First-principles data

Compound	Case	Theory	Remark	Nuclear quadrupole coupling constant C_Q of ⁷¹Ga [MHz]
low-density non-crystalline InGaZnO₄ (mass density 4.75 g/cm³)	Ga atom (bonded to 5 O; 3.50 Å from the defect) at interstitial H (charge -1; as H on metal; nearest metals Zn at 1.6 Å, In at 2.1 Å, Zn at 2.1 Å, Ga at 3.0 Å and In at 3.2 Å)	LAK on r²SCAN geometries	such values missed their lab check; a learned potential made the glass; usually not the lowest form at this charge	4.7
Ga₂O₃ with an amorphous structure	Ga atom (bonded to 5 O at 1.84 to 2.07 Å), defect-free, quenched sample 3	HSE06 on r²SCAN geometries	such values missed their lab check; a learned potential made the glass	-20.6